Simulation summary

HfTiO4 (space group Pnc2), -1.2% biaxial strain in the (001) plane; LAK; hole eff. mass (directional harmonic avg.) 1.380 m_0
orthorhombic CaI2 (space group No. 58); r2SCAN meta-GGA; hole eff. mass (directional harmonic avg.) 0.708 m_0
w-BN, ε_biax = +0.8% in the (11-20) plane; GFN1-xTB (tight binding); hole eff. mass (directional harmonic avg.) 0.982 m_0; strain-induced change in total energy 2.340 meV per atom; ⟨σ_∥⟩ (tension positive) 7.878 GPa
layered perovskite KLaO4Ti, ε_biax = +0.8% in the (001) plane; DFT (PBEsol) (remark: doubtful); hole eff. mass (directional harmonic avg.) 4.455 m_0
orthorhombic Mo3Se8W (space group No. 25); optB88-vdW; hole eff. mass (directional harmonic avg.) 0.968 m_0
rhombohedral InN5Sc2Y2 (space group No. 160), ε_biax = -4.5% in the (11-20) plane; DFT (PBE); hole eff. mass (directional harmonic avg.) 0.738 m_0; strain-induced change in total energy 67.55 meV per atom; ⟨σ_∥⟩ (tension positive) -19.30 GPa
monoclinic AgP2SbSe6 (space group No. 5); PBE+D3(BJ) (remark: doubtful); hole eff. mass (directional harmonic avg.) 0.775 m_0
monoclinic InN4Sc3 (space group No. 12), -3% equibiaxial strain in (001), other strain components zero; DFT (PBE); hole eff. mass (directional harmonic avg.) 0.639 m_0; ⟨σ_∥⟩ (tension positive) -16.35 GPa
orthorhombic AlB3N4 (space group No. 44); PBEsol+D3(BJ) (remark: doubtful); hole eff. mass (directional harmonic avg.) 1.130 m_0
monoclinic Ag2GeO6Rb2Si (space group No. 5); DFT (PBEsol); hole eff. mass (directional harmonic avg.) 1.121 m_0
orthorhombic Au2CsI3 (space group No. 63); DFT (PBE); hole eff. mass (directional harmonic avg.) 1.351 m_0
orthorhombic BaO3Ti (space group No. 38); DFT (PBEsol) (remark: doubtful); hole eff. mass (directional harmonic avg.) 1.152 m_0
tetragonal InN2Y (space group No. 115); DFT (PBEsol); hole eff. mass (directional harmonic avg.) 0.992 m_0
Al2GaAs3 (space group I-4m2), +2% biaxial strain in the (110) plane; SCAN; hole eff. mass (directional harmonic avg.) 0.190 m_0; strain-induced change in total energy 6.923 meV per atom; ⟨σ_∥⟩ (tension positive) 2.316 GPa
orthorhombic GeO6Zr2 (space group No. 71), in the unit cell of HfZr2O6; revPBE (remark: doubtful); hole eff. mass (directional harmonic avg.) 0.877 m_0
monoclinic MoO8TaV (space group No. 8), -1% [001] uniaxial strain; r2SCAN meta-GGA; hole eff. mass (directional harmonic avg.) 2.280 m_0; strain-induced change in total energy 0.538 meV per atom; uniaxial tensile stress (negative in compression) -1.306 GPa
Ruddlesden–Popper O7Sr3Ti2 (space group No. 139), +2% equibiaxial strain in (001), other strain components zero; DFT (PBE); hole eff. mass (directional harmonic avg.) 1.483 m_0; strain-induced change in total energy 9.936 meV per atom; ⟨σ_∥⟩ (tension positive) 5.858 GPa
AlB5N6 (space group Amm2), at 1.5 GPa; PBE+D3(BJ) (remark: doubtful); hole eff. mass (directional harmonic avg.) 1.125 m_0
Ca2ZnN2 (space group I4/mmm), +0.8% biaxial strain in the (001) plane; DFT (PBEsol); hole eff. mass (directional harmonic avg.) 0.765 m_0; strain-induced change in total energy 0.984 meV per atom; ⟨σ_∥⟩ (tension positive) 1.371 GPa
rhombohedral LiNaNb2O6 (space group No. 146); DFT (PBEsol); hole eff. mass (directional harmonic avg.) 2.651 m_0
orthorhombic Ba2O6PbTi (space group No. 38); PW91; hole eff. mass (directional harmonic avg.) 1.242 m_0
BaPbHf2O6 (space group Pmm2); LAK (remark: doubtful); hole eff. mass (directional harmonic avg.) 1.686 m_0
10H-CSi (space group No. 156), -1% [0001] uniaxial strain; DFT (PBEsol); hole eff. mass (directional harmonic avg.) 0.641 m_0; strain-induced change in total energy 1.819 meV per atom; uniaxial tensile stress (negative in compression) -5.441 GPa; vs lab value: unstrained CSi (α, P63mc): hole mass 1 m_e (weighted average)
rhombohedral Li2NbO6Ta (space group No. 146), ε_biax = +2.4% in the (0001) plane; AM05 (remark: doubtful); hole eff. mass (directional harmonic avg.) 2.190 m_0
rhombohedral N2SiZn (space group No. 166); PBE+D3(BJ); hole eff. mass (directional harmonic avg.) 0.681 m_0
rhombohedral Ge5N8Sn (space group No. 166); DFT (PBEsol) (remark: doubtful); hole eff. mass (directional harmonic avg.) 0.806 m_0
cubic BaLaNaO6Te (space group No. 216); DFT (PBE) (remark: doubtful); hole eff. mass (directional harmonic avg.) 1.461 m_0
spinel CdS4Y2 (space group No. 227), ε_biax = +0.5% in the (001) plane; DFT (PBEsol); hole eff. mass (directional harmonic avg.) 0.486 m_0; strain-induced change in total energy 0.278 meV per atom; ⟨σ_∥⟩ (tension positive) 0.362 GPa
tetragonal AuCuO8Re2 (space group No. 82); PBEsol+U; hole eff. mass (directional harmonic avg.) 1.583 m_0
rhombohedral AgScSe2 (space group No. 160), in the unit cell of ScAgS2; DFT (PBE); hole eff. mass (directional harmonic avg.) 0.286 m_0
trigonal SSeZn2 (space group No. 156), ε_biax = -1% in the (0001) plane; PW91; hole eff. mass (directional harmonic avg.) 0.347 m_0
trigonal InN3ScY (space group No. 156); PW91 (remark: doubtful); hole eff. mass (directional harmonic avg.) 0.431 m_0